Sr substituting for Ba in BaMgLa2O5 [Immm] (1 in 5) was studied in DFT (r2SCAN) (remark: doubtful: the result may have an error that comes from the set-up or the analysis), where its mean distance between the dopant and its 10 nearest neighbours equals 3.015 Å.

Within DFT (r2SCAN), a $\mathrm{Sc_{Ag}}$ center in phi-In$_{2}$Ag [I4/mcm] (1 in 8) is found to have a mean distance between the dopant and its 10 nearest neighbours of 3.007 Å and a change in average atomic volume of 1.662 %.

Within DFT (r2SCAN), Ge substituting for Al in In5Al [Fmmm] (1 in 4) (remark: doubtful: the cells may differ in a second way, such as a distortion that only some of them made, so their differences needn't come from the stated change) is found to have a mean distance between the dopant and its 10 nearest neighbours of 3.055 Å and a change in average atomic volume of 0.501 %.

Within DFT-PBEsol, a $\mathrm{Ti_{Ba}}$ center in CaC2-type BaO$_{2}$ (1 in 8) is found to have a mean distance between the dopant and its 10 nearest neighbours of 2.447 Å and a change in average atomic volume of -0.927 %.